Computed values

## monoclinic Cl<sub>2</sub>CuFV (P2/m, no. 10)
PET-OMat-S (machine-learned potential) results
atomic volume: 19.0 Å³ per atom

## trigonal MoReSSe<sub>3</sub> (P3m1, no. 156), 2 GPa
LDA results
atomic volume: 18.2 Å³ per atom

## Zn2SSe (P4/mmm)
AM05 results
remark: doubtful
average Fermi velocity: 4.125 10⁵ m/s

## CdI2-type magnesium bromide
GW (G0W0@PBE) results
theoretical lowest direct bandgap: 6.609 eV
measured: band gap 8.2 eV

## wurtzite gallium antimonide, biaxial ε<sub>∥</sub> = +2%, (10-10) plane
PBEsol results
strain energy: 6.942 meV/atom
average in-plane normal stress (+ tensile, − compressive): 2.046 GPa

## tetragonal Al<sub>5</sub>Mo<sub>3</sub> (P4/mmm, no. 123)
PBE results
N(E) within ~0.2 eV of E<sub>F</sub>: 0.707 states/eV per atom

## rhombohedral As<sub>2</sub>BGa (R3m, no. 160), biaxial ε<sub>∥</sub> = +1%, (10-10) plane
CHGNet 0.3.0 (machine-learned potential) results
atomic volume: 18.3 Å³ per atom

## HfSe<sub>5</sub>TeZr<sub>2</sub>, freestanding sheet
PBEsol results
lattice constant a: 3.735 Å
unit-cell edge length b: 19.52 Å
mean nearest-neighbor separation: 2.677 Å
vertical distance between the top and bottom atoms: 3.472 Å

## Bi2FeAlO6 (R3)
PBE results
magnetic moment per atom: 0.50 μB/atom

## tetragonal BiCr<sub>4</sub>LiO<sub>8</sub> (I-4m2, no. 119), +3.6% strain along [100], no Poisson relaxation
PBEsol results
magnetic moment per atom: 0.00 μB/atom

## Ga2AlPAs2 (I-4m2)
r2SCAN results
atomic volume: 21.9 Å³ per atom

## rock-salt CaS (Fm-3m), +2% uniaxial strain along [001], other dimensions held
PET-OMAD-S (machine-learned potential) results
strain energy: 3.455 meV/atom
uniaxial stress σ (positive in tension): 2.380 GPa

## hexagonal copper monotelluride (P6<sub>3</sub>/mmc, no. 194)
LDA results
theoretical E<sub>g</sub>: 0.00 eV

## Cd2SSe (P3m1), -3.6% biaxial strain in the (0001) plane
Stillinger-Weber (force field) results
atomic volume: 24.8 Å³ per atom

## cubic La<sub>2</sub>O<sub>7</sub>V<sub>2</sub> (Fd-3m, no. 227)
PET-OMat-S (machine-learned potential) results
atomic volume: 12.9 Å³ per atom

## YAl3Ga2N6 (P3m1), -3.6% biaxial strain in the (0001) plane
HSE06 results
remark: doubtful: the step to a band edge, which was taken from another method's bands, may not hold here
theoretical E<sub>g</sub>: 0.83 eV